DFT results

rhombohedral In₃GaTeSe₃ (space group No. 160), Sn_Ga defect, substituted fraction x = 1/4 by r2SCAN+D3(BJ) (remark: doubtful) => cell parameter along the c axis 50.58 Å
trirutile Ta₂VO₆, Ge_O defect (site 1 of 2), substituted fraction x = 1/24 by r2SCAN (remark: not the ground state) => cell parameter along the c axis 9.220 Å, average distance from the dopant site to its 3 nearest neighbors 2.292 Å, volumetric strain based on volume per atom 2.252 %
monoclinic Y-Ni-Sn-Al compound YNi₄SnAl₂ (space group No. 12) by PBEsol => cell parameter along the c axis 8.826 Å, mass density 6.770 g/cc, mean nearest-neighbor separation 2.490 Å, average distance between Sn and its 8 nearest neighbours 2.629 Å
triclinic CaHBr₂ (space group No. 2) by HSE06 (remark: doubtful: the cell may not be fully relaxed) => cell parameter along the c axis 10.06 Å